[r2SCAN with semicore states] amorphous oxide with a metal composition of In:Ga:Zn = 1:4:1, Ga atom (bonded to 4 O at 1.81 to 1.87 Å), quenched, defect-free, sample ID 4 (remark: such values missed their lab check; a learned potential made the glass; the sign means little, as η is near 1): gallium-71 quadrupolar coupling C_Q = -15.3 MHz
[r²SCAN] amorphous oxide of Ga and Zn in the atomic ratio 5:1, Ga atom (bonded to 4 O; 3.59 Å from the defect) at interstitial H (charge -1; as H on metal; nearest metals Ga at 1.5 Å, Zn at 2.2 Å, Ga at 2.7 Å, Ga at 3.0 Å and Ga at 3.3 Å) (remark: such values missed their lab check; a learned potential made the glass; usually not the lowest form at this charge; includes a lasting rearrangement of the glass): gallium-71 quadrupolar coupling C_Q = -19.7 MHz, η (EFG) = 0.69
[LAK on r2SCAN geometries] amorphous In-Ga oxide (In:Ga = 1:2), Ga atom (bonded to 4 O at 1.84 to 1.87 Å), defect-free, quenched sample 5 (remark: such values missed their lab check; a learned potential made the glass): gallium-71 quadrupolar coupling C_Q = -18.3 MHz
[HSE06 on r2SCAN geometries] amorphous In-Ga-Zn oxide (In:Ga:Zn = 1:2:1), Ga atom (neighbours O at 1.87, 1.90 and 1.92 Å; H at 1.57 Å; nearest metal Zn at 3.00 Å; 1.57 Å from the defect) at an O vacancy holding one H (charge +1; as H on metal; the missing O was bonded to 2 Ga and 1 Zn; nearest metals Ga at 1.6 Å, Zn at 2.6 Å, Ga at 2.7 Å, Ga at 2.9 Å and Ga at 3.1 Å) (remark: such values missed their lab check; a learned potential made the glass): gallium-71 quadrupolar coupling C_Q = 29.5 MHz, η (EFG) = 0.71
[HSE06 on r2SCAN geometries] amorphous In-Ga-Zn oxide (In:Ga:Zn = 2:3:1), Ga atom (bonded to 5 O; 3.79 Å from the defect) at an O vacancy holding one H (charge -1; as H on metal; the missing O was bonded to 1 In, 2 Ga and 1 Zn; nearest metals In at 1.6 Å, Ga at 2.0 Å, Ga at 2.1 Å, Zn at 2.7 Å and Ga at 3.5 Å) (remark: such values missed their lab check; a learned potential made the glass; it may ionize in a larger cell; metals trap two of the electrons, and in HSE06 such forms are almost never as stable as charge +1): gallium-71 quadrupolar coupling C_Q = 11.0 MHz
[r²SCAN] amorphous InGaZnO₄ with a low mass density of 5.53 g cm⁻³, Ga atom (with a share of the trapped electrons; neighbours O at 1.87, 1.90 and 1.93 Å; nearest metal In at 2.72 Å; 1.76 Å from the defect) at an O vacancy (charge 0; the missing O was bonded to 2 In and 2 Ga; nearest metals Ga at 1.8 Å, In at 1.9 Å, Ga at 2.4 Å, In at 2.6 Å and Ga at 3.4 Å) (remark: such values missed their lab check; a learned potential made the glass): gallium-71 quadrupolar coupling C_Q = -12.2 MHz, η (EFG) = 0.72
[HSE06 on r2SCAN geometries] amorphous oxide of In and Ga in the atomic ratio 1:5, Ga atom (with a share of the trapped electrons; neighbours O at 1.93, 1.94 and 2.00 Å; nearest metal Ga at 2.41 Å; 2.58 Å from the defect) at interstitial H (charge -1; as a hydroxyl; nearest metals Ga at 2.3 Å, Ga at 2.5 Å, Ga at 2.6 Å, Ga at 2.7 Å and Ga at 2.9 Å) (remark: such values missed their lab check; a learned potential made the glass; metals trap two of the electrons, and in HSE06 such forms are almost never as stable as charge +1; includes a lasting rearrangement of the glass): gallium-71 quadrupolar coupling C_Q = -28.8 MHz, η (EFG) = 0.28
[r²SCAN] amorphous oxide of Ga and Zn in the atomic ratio 1:5, Ga atom (bonded to 4 O; 3.21 Å from the defect) at an O vacancy with one H 2.1 Å away (charge -1; as H on metal; the missing O was bonded to 1 Ga and 2 Zn; the metals nearest to the vacant site are Ga at 1.4 Å, Zn at 1.7 Å, Zn at 1.7 Å, Zn at 2.9 Å and Ga at 3.2 Å) (remark: such values missed their lab check; a learned potential made the glass; metals trap two of the electrons, and in HSE06 such forms are almost never as stable as charge +1): gallium-71 quadrupolar coupling C_Q = 12.4 MHz, η (EFG) = 0.75
[LAK on r2SCAN geometries] non-crystalline Ga₂O₃, Ga atom (bonded to 5 O; 2.97 Å from the defect) at interstitial H (charge -1; as a hydroxyl; nearest metals Ga at 2.4 Å, Ga at 2.4 Å, Ga at 2.5 Å, Ga at 3.0 Å and Ga at 3.2 Å) (remark: such values missed their lab check; a learned potential made the glass; metals trap two of the electrons): gallium-71 quadrupolar coupling C_Q = 23.7 MHz
[r²SCAN] amorphous oxide of Ga and Zn in the atomic ratio 1:1, Ga atom (neighbours O at 1.83, 1.87, 1.88 and 2.03 Å; nearest metal Zn at 2.89 Å; 2.4 Å from the defect) at interstitial H (charge +1; as a hydroxyl; nearest metals Ga at 2.4 Å, Ga at 2.4 Å, Zn at 2.5 Å, Zn at 2.6 Å and Zn at 2.9 Å) (remark: such values missed their lab check; a learned potential made the glass): gallium-71 quadrupolar coupling C_Q = 28.0 MHz, η (EFG) = 0.88
[LAK on r2SCAN geometries] amorphous oxide of Ga and Zn in the atomic ratio 2:1, Ga atom (bonded to 4 O; 3.81 Å from the defect) at an O vacancy holding one H (charge +1; as H on metal; the missing O was bonded to 2 Ga and 1 Zn; nearest metals Ga at 1.8 Å, Zn at 2.1 Å, Ga at 2.7 Å, Ga at 3.6 Å and Ga at 3.6 Å) (remark: such values missed their lab check; a learned potential made the glass): gallium-71 quadrupolar coupling C_Q = -12.4 MHz
[LAK on r2SCAN geometries] amorphous oxide of Ga and Zn in the atomic ratio 1:2, Ga atom (bonded to 4 O at 1.82 to 1.89 Å) (the higher in coupling of 2 such), quenched, defect-free, sample ID 7 (remark: such values missed their lab check; a learned potential made the glass): gallium-71 quadrupolar coupling C_Q = 19.7 MHz
[r²SCAN] amorphous In-Ga oxide (In:Ga = 1:1), Ga atom (bonded to 5 O; 2.45 Å from the defect) at interstitial H (charge +1; as a hydroxyl; nearest metals Ga at 2.3 Å, Ga at 2.5 Å, In at 2.7 Å, In at 2.8 Å and Ga at 3.3 Å) (remark: such values missed their lab check; a learned potential made the glass; includes a lasting rearrangement of the glass; the sign means little, as η is near 1): gallium-71 quadrupolar coupling C_Q = 17.6 MHz, η (EFG) = 0.91
[HSE06 on r2SCAN geometries] amorphous In-Ga oxide (In:Ga = 2:1), Ga atom (bonded to 4 O; 1.99 Å from the defect) at an O vacancy (charge 0; the missing O was bonded to 2 In and 1 Ga; nearest metals In at 1.7 Å, In at 1.9 Å, Ga at 2.0 Å, In at 3.6 Å and In at 3.8 Å) (remark: such values missed their lab check; a learned potential made the glass): gallium-71 quadrupolar coupling C_Q = 23.4 MHz
[r2SCAN with semicore states] amorphous oxide with a metal composition of In:Ga:Zn = 10:1:1, Ga atom (bonded to 4 O at 1.80 to 1.87 Å), quenched, defect-free, sample ID 6 (remark: such values missed their lab check; a learned potential made the glass): gallium-71 quadrupolar coupling C_Q = 16.7 MHz
[r²SCAN] amorphous oxide with a metal composition of In:Ga:Zn = 3:2:1, Ga atom (bonded to 5 O; 3.41 Å from the defect) at an O vacancy (charge +2; the missing O was bonded to 1 In and 2 Ga; nearest metals In at 1.9 Å, Ga at 2.2 Å, Ga at 2.7 Å, Ga at 3.4 Å and Ga at 3.5 Å) (remark: such values missed their lab check; a learned potential made the glass; includes a lasting rearrangement of the glass): gallium-71 quadrupolar coupling C_Q = -19.2 MHz, η (EFG) = 0.51